The (101) surface of RbNaTiO3 (C2/c) (ending in O over RbNaTiO) was studied in r²SCAN, where its E_surf equals 0.69 J/m².

Within r2SCAN+rVV10, a self-trapped hole (STH) in BiTeI (P2_1/m, No. 11) (remark: no self-trapped carrier was found) is found to have an energy gain of the trapped state over the delocalized state of 0.00 eV.

Zn migration by the interstitial mechanism in BN (hexagonal, charge +2) was studied in HSE (remark: this method missed its lab check), where its activation energy for migration in the (0 0 1) plane equals 0.35 eV.

Within r²SCAN, Sr5Ge3(0 0 1) (I4/mcm, No. 140) (Ge termination above 2 Sr) is found to have an electron work function of 4.09 eV.

The point defect N_{O} in AlAsO4 (P3_121, No. 152) (Wyckoff 6c, x = 0.12, y = 0.71, z = 0.79) was studied in r2SCAN with HSE06 band edges, where its emission FWHM at 300 K for hole capture in charge state -1 equals 0.76 eV.

BaBi2O4(2 0 1) (C2/m, No. 12) (Bi termination above O) was studied in r2SCAN+rVV10, where its outward relaxation of surface Bi atoms relative to the slab center equals -0.01 Å.

The Ca_{Al}-Si_{Al} associate in wurtzite AlN was studied in HSE (remark: at or just beyond a band edge in HSE06), where its (0/−2) CTL above the VBM equals 5.92 eV and its (0/−2) CTL below the CBM equals -0.32 eV.

Within r2SCAN with HSE06 band edges, the point defect V_{O} in wolframite-type GaTaO4 (4g (0.23, 0.11, 0.92)) is found to have a zero-phonon line for hole capture in charge state 0 of 3.49 eV, a Franck-Condon shift d_FC for capture of a hole by a center of charge 0 of 1.68 eV, a mean phonon energy ħω for hole capture at q = 0 of 42 meV, a lower bound on the Huang–Rhys factor S for hole capture in charge state 0 of 39.6, a crossing-point barrier for nonradiative multiphonon hole capture by the center in charge state 0 of 0.49 eV and a PL peak position for radiative hole capture by the 0 charge state of 1.82 eV.

Ti hopping between interstitial positions in β-Ga2O3 (net charge +4) was studied in HSE (remark: this method missed its lab check), where its ΔE_m ([0 0 1] direction) equals 0.87 eV.

Within HSE, Ag2Cr2GeS6(0 1 0) (C2/m, No. 12) (half a plane of GeS2 termination above AgCr, from the bulk band edges) is found to have an E_vac − E_VBM of 6.76 eV.

Within r2SCAN+rVV10, YInSeS (R3m, No. 160) is found to have a volume per atom of 27.1 Å^3/atom.

Within r²SCAN, TiSi2O6(1 0 0) (C2/c, No. 15) (2 O termination above Si, from the bulk band edges) is found to have an electron affinity (EA) of 4.52 eV.

Se on P's site in NaP15 (P-1) (site 2i at 0.11 0.91 0.35) was studied in HSE, where its (+1/0) CTL above the VBM equals 1.67 eV, its (+1/0) CTL below the CBM equals 0.37 eV, its (0/−1) CTL above the VBM equals 1.85 eV and its (0/−1) CTL below the CBM equals 0.19 eV.

The point defect V_{Hf}⁰ in rock-salt HfC (Fm-3m, No. 225) (Hf-rich limit) was studied in r²SCAN, where its defect formation enthalpy ΔH_f equals 9.26 eV.

YPt2In(0001) (P6_3/mmc, No. 194) (Y termination above Pt) was studied in r²SCAN, where its electron work function equals 2.25 eV.

The point defect Eu_{Sr} in Sr3GeO5 (P4/ncc, No. 130) (4c site (0.25, 0.25, -0.01), most favorable growth conditions for this defect) was studied in r2SCAN with HSE06 band edges, where its defect formation enthalpy with the Fermi energy at midgap equals 0.10 eV.

Within r2SCAN+rVV10, Ge2SiS4(1 1 0) (P2_1/c, No. 14) (GeS termination above S) is found to have an E_surf of 0.17 J/m².

Within r2SCAN with HSE06 band edges, the point defect Fe_{Ga} in InGaN2 (I-42d, No. 122) is found to have a number of unpaired electrons in the +3 charge state of 2, a number of unpaired electrons in the +2 charge state of 3, a number of unpaired electrons in the +1 charge state of 4 and a number of unpaired electrons in the 0 charge state of 5.

BiGaTeO6(0001) (P312, No. 149) (half a plane of Bi termination above 3 O) was studied in r²SCAN, where its outward relaxation of surface Bi atoms relative to the slab center equals -0.39 Å.

Ti6SiAs2(0001) (P-62m, No. 189) (Ti3Si termination above Ti3As2) was studied in r²SCAN, where its electron work function equals 3.38 eV.

Within HSE, Zr hopping between interstitial positions in rhombohedral YOF (doubly positive, unpaired electrons: 2) (remark: In r2SCAN the search met a form with two or more host atoms on other elements' sites, 4.4 eV under the path's top; If the spin changes on the way, to 0 unpaired electrons, the barrier in r2SCAN could be as low as 4.44 eV; If the spin changes on the way, to 0 unpaired electrons, the barrier in HSE06 could be as low as 4.43 eV) is found to have a (0 0 1) in-plane migration barrier of 4.62 eV.

Within r²SCAN, Ti4NbBi4(1 1 0) (I4/m, No. 87) (Bi termination above Ti) is found to have a direction-averaged surface stress (tensile positive) of -0.3 N/m.

MgCdTe2(1 1 0) (Pmn2_1, No. 31) (MgCdTe2 termination above MgCdTe2) was studied in r2SCAN+rVV10, where its outward relaxation of surface Te atoms relative to the slab center equals 0.23 Å, its outward relaxation of surface Cd atoms relative to the slab center equals -0.68 Å and its outward relaxation of surface Mg atoms relative to the slab center equals -0.68 Å.

Within r²SCAN, the (0001) surface of SmRu2 (P63/mmc) (ending in half a plane of Ru over Sm) is found to have an outward relaxation of surface Ru atoms relative to the slab center of -0.49 Å.